DFT results

Within DFT (r2SCAN), BaRhGe2 (barium rhodium germanide) (Cmcm) is found to have an average volume per atom of 22.8 Å³/atom.

MnAs2O7 (P21) was studied in r²SCAN+U, where its bulk modulus K equals 66 GPa.